When an oxygen vacancy in m-HfO₂ (oxygen site having 4 hafnium neighbours, mean distance 2.20 Å, excess of spin-up over spin-down worth 1 μB at charge +1 and 0 μB at charge 0, charge +1 relaxed to a metastable form) is calculated with DD-r2SCAN + one-dimensional multiphonon theory with HSE06 coupling (remark: other routes probably dominate; such values missed their lab check badly, and real capture can be far faster), the direct multiphonon capture cross-section at 300 K (electron capture at charge +1) is 8.5e-19 cm².
When a complex of a magnesium-for-silicon substitution and a nitrogen vacancy in beta-Si₃N₄ (on N bonded to 3 Si at 1.73 Å on average, magnetization 0 μB per cell at charge -1 and 1 μB per cell at charge -2) is calculated with DD-r2SCAN + one-dimensional multiphonon theory with HSE06 coupling (remark: from an extrapolated curve; such values missed their lab check badly, and real capture can be far faster), the direct multiphonon capture cross-section at 300 K (electron capture at charge -1) is 8.6e-21 cm².
When an iridium-for-gallium substitution in InGaZnO₄ in P2/m, monoclinic (ordered cations, spin moment of 1 μB in the +1 charge state and 2 μB in the 0 charge state) is calculated with r2SCAN + one-dimensional multiphonon theory with HSE06 coupling (remark: other routes probably dominate; depends on where the coupling is taken; such values missed their lab check badly, and real capture can be far faster), the direct multiphonon capture cross-section at 300 K (hole capture at charge 0) is 7.3e-17 cm².
We ran HISS + one-dimensional multiphonon theory with HSE06 coupling on a complex of a scandium-for-gallium substitution and a gallium vacancy in wurtzite GaN (total magnetic moment 1 μB for q = -2 and 0 μB for q = -3) (remark: such values missed their lab check badly, and real capture can be far faster) and found that its direct multiphonon capture cross-section at 300 K (electron capture at charge -2) is 2.5e-21 cm².